DFT results

formula & space group & system & functional & remark & result \\
\hline
DyHg3 & P63/mmc & - & DFT (r2SCAN) & 4f moments left out & net magnetization 0.0 μ_B/atom \\
ScRbS$_2$ & No. 166 & - & r2SCAN+rVV10 & - & B$_0$ 55 GPa \\
Tl3BiTe2 & I4/mmm & - & r2SCAN+rVV10 & - & net magnetization 0.0 μ_B/atom \\
Pt$_4$Mg$_3$Li & No. 123 & - & DFT (r2SCAN) & - & mass density 11.98 g/cm^3; formation energy with respect to competing phases 16 meV atom⁻¹; cohesive energy E$_c$ 4.51 eV/atom; DOS at E$_F$ 0.25 per eV per atom \\
NiFe$_5$ & No. 65 & - & r2SCAN+rVV10 & - & net magnetization 2.4 μ_B/atom \\
Sc2MgO & R-3m & interstitial N & DFT (r2SCAN) & with one O atom pushed out of its site & relaxation volume of one N interstitial 8.6 Å^3 \\
Sn3GeO8 & Immm & (011) surface & DFT (r2SCAN) & - & surface energy per unit area 1.4 J/m^2 \\
(110)-oriented kesterite-type ZnAg$_2$GeS$_4$ surface & - & - & DFT (r2SCAN) & - & surface energy per unit area 0.6 J/m^2 \\
(111)-oriented CuHf$_2$As surface & No. 11 & - & DFT (r2SCAN) & - & work function φ 4.0 eV \\
(103)-oriented Al$_3$PtCa surface & No. 107 & - & DFT (r2SCAN) & - & surface energy per unit area 1.2 J/m^2 \\
TbScS3 & Pnma & - & DFT (r2SCAN) & - & mass density 4.67 g/cm^3; formation energy with respect to competing phases 0 meV atom⁻¹ \\
(11$\bar{2}$2)-oriented In$_3$CuSc$_5$ surface & No. 193 & - & r2SCAN+rVV10 & - & work function φ 3.8 eV \\
RuNi$_{15}$Sr$_{16}$O$_{48}$ & No. 1 & - & r2SCAN+U & - & shear modulus G 49 GPa; Young's modulus 125 GPa \\
Cu$_3$La$_4$Si & No. 6 & - & DFT (r2SCAN) & - & shear modulus G 13 GPa; Young's modulus 37 GPa \\
CuNb2O6 & Pbcn & - & r2SCAN+U & - & maximum on-site magnetic moment 0.74 μ_B; magnetisation μ$_{0M}$ 0.00 T; magnetic energy difference ΔE = E$_{other}$ − E$_{FM}$ (lowest-energy other order) -3 meV per magnetic atom \\
CuIn2AsTe2 & I-4m2 & (001) surface & DFT (r2SCAN) & - & ionisation energy 4.9 eV \\